Computed values

According to r2SCAN+rVV10//rev-vdW-DF2, the reaction Ru(Me-amd)2(CO)2* → Ru(CH3NC(CH3)NCH2)(Me-amd)(CO)2* + H* on Ru(0001) precovered with 1.3 Me-amd per nm² (1.59 nm² cell, Me-amd: N,N'-dimethylacetamidinate) (remark: the same calculation in rev-vdW-DF2 missed its lab check on clean surfaces' barriers; the search may have missed a lower arrangement of the layer; the clean surface was searched harder than the layer) has an ETS(covered) − ETS(clean), both relative to the gas phase of 0.56 eV.
At the RPBE//rev-vdW-DF2 level, the reaction Rh(MeCp)(chd)* → Rh(cyclo[CH2CHCHCHCHCH])(MeCp)* + H* on Rh(111) precovered with 1.3 (MeCp) per nm² (1.57 nm² cell, chd: 1,3-cyclohexadiene) shows an ETS(covered) − ETS(clean), both relative to the gas phase of 0.45 eV.
At the RPBE//rev-vdW-DF2 level, the reaction Ir(CH2CHCHCH2)(Cp)* → Ir(CH2CHCCH2)(Cp)* + H* on Ir(211) precovered with 7.7 NH per nm² (cell cross-section 1.82 nm^2) (remark: the barrier may be too high, as the path starts above the reactants' lowest state; the clean surface was searched harder than the layer; it binds differently on the clean surface) shows an ETS(covered) − ETS(clean), both relative to the gas phase of 3.37 eV.